First-principles data

DD-RSH-CAM predicts that an interstitial Mn atom in rutile (titania) (remark: a lower state may be missing; a further charge may be stable; this method missed its lab check) has a highest stable charge state of 7 e and a lowest stable net charge of 0.00 e.

r2SCAN with HSE06 band edges predicts that Pt on the Si site in disilicon dinitride oxide [Cmc2_1] (remark: a charge may not be stable; the carriers may be the host's own) has a highest stable charge state of 2 e.

DD-RSH-CAM gives Mg on the In site in InAl7N8 [Cm] (an ordered alloy) (remark: a further charge may be stable; this method missed its lab check) a highest stable charge state of 0.00 e and a lowest stable net charge of -1 e.

DD-RSH-CAM gives Hf on Sr's site in cubic SrTiO3 [Pm-3m] (remark: a further charge may be stable) a highest stable charge state of 2 e and a lowest stable net charge of 0.00 e.

HSE predicts that As on the Cd site in cadmoselite (cadmium selenide) (remark: a charge may not be stable; a further charge may be stable) has a highest stable charge state of 2 e.

HSE predicts that Au on the Zr site in HZO [P-1] (an ordered alloy) has a highest stable charge state of 1 e and a lowest stable net charge of -3 e.

HSE gives Ir on the Si site in alpha-silicon nitride (on the 6c site with 4 N neighbours at a mean 1.74 Å) a highest stable charge state of 1 e and a lowest stable net charge of -5 e.

r2SCAN with HSE06 band edges predicts that Pb on the Al site in wurtzite aluminum nitride [P6_3mc] (remark: this method missed its lab check) has a highest stable charge state of 1 e and a lowest stable net charge of -1 e.

DD-RSH-CAM gives K on the Si site in 3C-silicon carbide a highest stable charge state of 1 e and a lowest stable net charge of -1 e.

r2SCAN with HSE06 band edges gives Na on the Pb site in tetragonal lead titanium oxide (remark: this method missed its lab check) a highest stable charge state of 0.00 e and a lowest stable net charge of -1 e.

r2SCAN+rVV10 with HSE06 band edges gives As on the Se site in cristobalite-like germanium diselenide [I-42d] (remark: this method missed its lab check) a highest stable charge state of 1 e and a lowest stable net charge of -1 e.

r2SCAN with HSE06 band edges gives Hf on In's site in ZnInGaO4 [R3m] (remark: a further charge may be stable; this method missed its lab check) a highest stable charge state of 1 e and a lowest stable net charge of 0.00 e.

HSE gives Zr on the Y site in YAl3N4 [Cm] (an ordered alloy) (remark: a lower state may be missing; a further charge may be stable; this method missed its lab check) a highest stable charge state of 1 e and a lowest stable net charge of 0.00 e.

DD-RSH-CAM gives Sb on the Ga site in zinc-blende gallium(III) phosphide a highest stable charge state of 2 e.

DD-RSH-CAM predicts that Ge on As's site in zinc-blende GaAs [F-43m] (remark: a further charge may be stable; this method missed its lab check) has a highest stable charge state of 0.00 e and a lowest stable net charge of -1 e.

HSE predicts that an interstitial Mo atom in zinc-blende boron phosphide [F-43m] (remark: a lower state may be missing; a charge may not be stable; this method missed its lab check) has a highest stable charge state of 2 e.

HSE gives As on the Sc site in ScAl7N8 [Cm] (an ordered alloy) (remark: a further charge may be stable) a highest stable charge state of 2 e and a lowest stable net charge of -2 e.

HSE predicts that interstitial Cr in beta-MoSi2 [P6222] (remark: a lower state may be missing; a charge may not be stable; a further charge may be stable; this method missed its lab check) has a highest stable charge state of 1 e.

HSE predicts that an interstitial Cl atom in CuAu-ordered GaAlAs2 (an ordered alloy) (remark: a lower state may be missing; this method missed its lab check) has a highest stable charge state of 1 e and a lowest stable net charge of -1 e.

r2SCAN with HSE06 band edges predicts that Si on the P site in zinc-blende aluminium phosphide (remark: this method missed its lab check) has a highest stable charge state of 1 e and a lowest stable net charge of -1 e.

DD-RSH-CAM predicts that interstitial B in monoclinic ZrO2 [P21/c] (remark: a lower state may be missing; a further charge may be stable; this method missed its lab check) has a highest stable charge state of 3 e and a lowest stable net charge of -1 e.

DD-RSH-CAM gives an interstitial Zn atom in α-tellurium dioxide [P4_12_12] (remark: a further charge may be stable; a lower state may be missing; this method missed its lab check) a highest stable charge state of 2 e and a lowest stable net charge of 0.00 e.

dielectric-dependent range-separated hybrid r2SCAN gives substitutional nitrogen on the chlorine sublattice of an unsupported β-ZrNCl monolayer a most positive stable charge state of 2 e and a lower end of the range of stable charges of -2 e.

r2SCAN with HSE06 band edges predicts that an interstitial Cr atom in wurtzite indium(III) nitride [P6_3mc] (remark: a lower state may be missing; a further charge may be stable; this method missed its lab check) has a highest stable charge state of 3 e and a lowest stable net charge of 2 e.

r2SCAN+rVV10 with HSE06 band edges predicts that B on the Te site in sphalerite zinc telluride (remark: a further charge may be stable) has a highest stable charge state of 0.00 e and a lowest stable net charge of -3 e.

r2SCAN+rVV10 with HSE06 band edges gives an interstitial Al atom in 3R-indium monoselenide (remark: a lower state may be missing; a further charge may be stable; the guest may have taken a host atom's site) a highest stable charge state of 1 e.

HSE gives Zn on Mo's site in free-standing monolayer 2H-MoS2 a most positive stable charge state of 1 e and a lower end of the range of stable charges of -1 e.

HSE predicts that an interstitial H atom in cuprite (dicopper oxide) has a highest stable charge state of 1 e and a lowest stable net charge of -1 e.

r2SCAN with HSE06 band edges gives substitutional Tl in diamond cubic silicon (remark: a further charge may be stable; this method missed its lab check) a highest stable charge state of 0.00 e and a lowest stable net charge of -1 e.

r2SCAN+rVV10 with HSE06 band edges gives H on the O site in α-stannous oxide (remark: a further charge may be stable; this method missed its lab check) a highest stable charge state of 1 e and a lowest stable net charge of 0.00 e.

HSE gives an interstitial Mg atom in trigonal tellurium (remark: a further charge may be stable; a lower state may be missing; this method missed its lab check) a highest stable charge state of 2 e and a lowest stable net charge of 0.00 e.

HSE predicts that substitutional Be in diamond-cubic germanium (remark: a further charge may be stable; this method missed its lab check) has a highest stable charge state of 0.00 e and a lowest stable net charge of -2 e.